1. PtRuNi2Si4 (space group #6): DFT (PBEsol) DOS within ~0.4 eV of E_F 0.304 states/eV per atom
2. Ti4CN3 (space group #65): revTPSS DOS within ~0.4 eV of E_F 0.349 states/eV per atom
3. VW (space group #221), 1 + 1 superlattice: DFT (PBE) DOS within ~0.4 eV of E_F 0.800 states/eV per atom, polarization-averaged intraband plasma energy 7.619 eV, ⟨ρλ⟩ (orientational average) 5.822 10⁻¹⁶ Ω m²
4. C15 CaAl2 (space group #227): DFT (r2SCAN) DOS within ~0.4 eV of E_F 0.444 states/eV per atom